DFT results

RPBE on rescaled r2SCAN geometries gives a free-standing 0.62 nm thick (110) film of cobalt monosilicide (CoSi) in P213 (12 atomic layers, Si-terminated on both faces and cut 0.58 Å above the next Co/Si layer, ordered Cl adlayer of 3.7 atoms/nm² on the top face, 300 K, current along [1-10]) (remark: not checked against measurements; functionals differ widely on its moments) a ballistic Landauer conductance per unit width at μ − EF = -0.2 eV of 2.01 G₀/nm, a ballistic Landauer conductance per unit width at μ − EF = -0.1 eV of 2.67 G₀/nm, a ballistic Landauer conductance per unit width at μ − EF = +0.1 eV of 2.70 G₀/nm and a ballistic Landauer conductance per unit width at μ − EF = +0.2 eV of 2.58 G₀/nm.